Q: What does PBEsol give for Ti4PtNi3Si4 (Pm) (biaxial ε∥ = -2.4%, (001) plane)?
A: The energy relative to the unstrained cell is 17.82 meV/atom and the mean in-plane stress, positive in tension is -9.283 GPa.

Task: estimate the PBEsol result for Sc2AgGeN4 (P-6m2) (remark: doubtful).
Answer: density of states within about 0.2 eV of the Fermi level 0.202 states/eV per atom

As measured, unstrained CuI (F-43m) has a band gap of 3.0 eV.
Task: estimate the LDA result for CuI (P3m1) (biaxial ε∥ = +1%, (0001) plane).
Answer: calculated smallest direct gap 1.462 eV

Q: What does PET-MAD-S 1.6 (machine-learned potential) give for D022 NbAl3 (I4/mmm)?
A: The lowest optical phonon at the zone centre (negative if imaginary) is 182.5 cm⁻¹.

Task: estimate the non-SCC DFTB (tight binding) result for α-quartz SiO2 (biaxial ε∥ = +2%, (0001) plane).
Answer: energy relative to the unstrained cell 2.242 meV/atom and mean in-plane stress, positive in tension 1.408 GPa

Task: estimate the PBEsol result for PbSb (P-6m2) (with the lattice vectors of PbBi).
Answer: density of states within about 0.2 eV of the Fermi level 0.591 states/eV per atom and mean Fermi velocity 10.64 10⁵ m/s

Task: estimate the PBE result for Au9Ag2CuIn3 (P3m1) (pressurized to 6 GPa).
Answer: change in volume -5.534 %

Experimentally, C (Fd-3m) has a smallest direct gap of 7.4 eV (diamond, single crystal, 300 K, type IIa, optical).
Task: estimate the PBEsol result for C (Fd-3m).
Answer: calculated smallest direct gap 5.573 eV

Q: What does PBE+D3(BJ) give for TaReS2Te2 (P3m1) (-1.5% biaxial strain in the (0001) plane)?
A: The volume is 20.3 Å³/atom.

Q: What does PBEsol give for TiSiC2 (P63mc) (with the lattice vectors of TaSiC2)?
A: The mean distance to the nearest neighbour is 1.957 Å and the mean distance from the Ti site to its 4 nearest neighbours is 2.050 Å.

Task: estimate the PBEsol result for Ta3NiSi4 (Pm) (-4.5% biaxial strain in the (001) plane, other dimensions held).
Answer: energy relative to the unstrained cell 100.4 meV/atom and mean in-plane stress, positive in tension -27.69 GPa

Q: What does r2SCAN give for GaAl4P5 (Imm2) (+0.5% axial strain in the [010] direction)?
A: The lattice constant a is 3.871 Å, the lattice constant b is 19.45 Å, the lattice constant c is 5.459 Å, the density is 2.686 g/cm³, the mean distance to the nearest neighbour is 2.370 Å and the shortest distance from Ga to its first shell of neighbours is 2.370 Å.

Q: What does LDA give for a 2D sheet of CPH6F (remark: doubtful)?
A: The ionization potential is 6.72 eV.

Q: What does LDA give for MgSnO2 (P4mm)?
A: The electron effective mass is 0.51 m_e.

Task: estimate the MACE-MPA-0 (machine-learned potential) result for NbTi2Si6 (C222) (remark: without LO-TO splitting).
Answer: highest zone-center phonon 397 cm-1

Task: estimate the PBE result for TaRuCoAl (P4mm).
Answer: formation energy -0.49 eV/atom

Q: What does PBE give for CdSbInS4 (I-4) (with the lattice vectors of CdSbGaS4)?
A: The calculated smallest direct gap is 1.215 eV.

Q: What does PBE give for Mg3ZnO4 (Pm-3m) (+2.4% shear, axes [001] and [110]) (remark: without LO-TO splitting)?
A: The highest zone-center phonon is 506 cm-1.

Q: What does PET-OMat-S (machine-learned potential) give for RuNiGa2 (P4/mmm)?
A: The elastic constant C44 is 68.93 GPa, the Poisson's ratio (Hill average) is 0.323, the longitudinal speed of sound in a polycrystal is 5.194 km/s, the transverse speed of sound in a polycrystal is 2.656 km/s and the elastic Debye temperature is 374.8 K.

Task: estimate the PBEsol result for Hf2ZrTiO8 (Pm) (-3.6% axial strain in the [001] direction).
Answer: electron effective mass 2.16 m_e

Q: What does PBE0@PBE give for Ba4HfO6 (R-3c) (biaxially strained by +1% in the (0001) plane, cell otherwise fixed)?
A: The calculated smallest direct gap is 5.346 eV.

Q: What does SevenNet-l3i5 (machine-learned potential) give for Cs2PtAuO6 (Fm-3m)?
A: The volume is 15.6 Å³/atom.

Task: estimate the PBEsol result for TaNbMo2Ir4Si4 (Pm) (-0.8% biaxial strain in the (001) plane).
Answer: volume 14.2 Å³/atom

Task: estimate the r2SCAN result for CdPbS2 (P4/mmm).
Answer: density of states within about 0.2 eV of the Fermi level 0.099 states/eV per atom